Computed values

compound & symmetry & case & theory & E$_{surf}$ [J/m^2] \\
\hline
BAsO$_3$(01$\bar{1}$2) slab & R3c, no. 161 & - & DFT (r2SCAN) & 0.30 \\
SnGe$_2$S$_6$(001) slab & Fdd2, no. 43 & - & r2SCAN+rVV10 & 0.33 \\
Ti$_7$C$_6$(02$\bar{2}$1) slab & R$\bar{3}$, no. 148 & - & DFT (PBEsol) & 2.65 \\
Al$_7$As$_4$PS$_3$(100) slab & Pmc2$_1$, no. 26 & - & r2SCAN+rVV10 & 0.77 \\
NaLiHfZr3N6 & P3112 & (2-1-14) surface & DFT (r2SCAN) & 1.15 \\
IrAl$_2$(331) slab & Fm$\bar{3}$m, no. 225 & - & DFT (r2SCAN) & 1.54 \\
Y$_2$PdGe$_6$(11$\bar{1}$) slab & C2/m, no. 12 & - & DFT (r2SCAN) & 1.10 \\
ReAu$_5$Bi$_3$Sb$_9$(10$\bar{1}$0) slab & P$\bar{3}$, no. 147 & - & DFT (r2SCAN) & 0.58 \\